transition-state theory on optB88-vdW//r2SCAN+rVV10 gives (cyclopentadienyl)tris(dimethylamido)hafnium adsorbed on a full inhibitor layer of 1,2,4-triazole (bound by triazole → C2H3N3*; 3.8 per nm²), less one molecule per cell, on pristine Ru(0001) (1.57 nm² supercell, gas pressure 10 Pa) (remark: not checked against measurements; with estimated vibrations) a base-10 logarithm of the equilibrium fractional coverage of the intact adsorbate at 250 °C, without reactions of -3.6.

transition-state theory on rev-vdW-DF2//r2SCAN+rVV10 gives dimethylbis(methylcyclopentadienyl)hafnium adsorbed on a full inhibitor layer of (dimethylamino)trimethylsilane (bound by SiMe3(NMe2) + H* → SiC3H9* + C2H7N; 2.8 per nm²), less one molecule per cell, on a-SiO₂ with an OH site density of 4.1 sites/nm² (1.45 nm² supercell, gas pressure 10 Pa) (remark: not checked against measurements; one patch of a glass that a learned potential made; the slab has a lower form; with estimated vibrations) a base-10 logarithm of the equilibrium fractional coverage of the intact adsorbate at 250 °C, without reactions of -7.7.

transition-state theory on r2SCAN+rVV10 predicts that MoCl5 adsorbed on a full inhibitor layer of butanoic acid (bound by nPrCOOH → C4H7O* + O* + ½ H2; 4.0 per nm²), less one molecule per cell, on bare W(110) (1.48 nm² cell, gas at 10 Pa) (remark: not checked against measurements; with estimated vibrations) has a base-10 logarithm of the equilibrium fractional coverage of the intact adsorbate at 400 °C, without reactions of 0.0.

transition-state theory on rev-vdW-DF2//r2SCAN+rVV10 predicts that bis(ethylcyclopentadienyl)ruthenium adsorbed on a full inhibitor layer of CF3COOH (bound by CF3COOH + NH2* → C2O2F3* + NH3; 3.4 per nm²), less one molecule per cell, on amorphous Si₃N₄ with surface densities of 4.3 NH₂ and 4.3 NH per nm² (1.16 nm² supercell, gas pressure 10 Pa) (remark: not checked against measurements; one patch of a glass that a learned potential made; the slab has a lower form; with estimated vibrations) has a base-10 logarithm of the equilibrium fractional coverage of the intact adsorbate at 250 °C, without reactions of -8.0.

transition-state theory on optB88-vdW//r2SCAN+rVV10 predicts that isopropoxodimethylaluminium adsorbed on a full inhibitor layer of acetylacetone (enol) (bound by Hacac + OH* → C5H7O2* + H2O; 3.6 per nm²) on a-Al₂O₃ with an OH site density of 7.2 sites/nm² (1.11 nm² supercell, gas pressure 10 Pa) (remark: not checked against measurements; one patch of a glass that a learned potential made; the slab has a lower form; with estimated vibrations) has a base-10 logarithm of the equilibrium fractional coverage of the intact adsorbate at 250 °C, without reactions of -0.9.

transition-state theory on optB88-vdW//r2SCAN+rVV10 predicts that dicarbonyl(cyclopentadienyl)(ethyl)ruthenium adsorbed on TiN(111), with a full layer of O in the places of the next N, and H on one O in three (0.93 nm² cell, gas at 10 Pa) (remark: not checked against measurements) has a base-10 logarithm of the equilibrium fractional coverage of the intact adsorbate at 250 °C, without reactions of -5.4.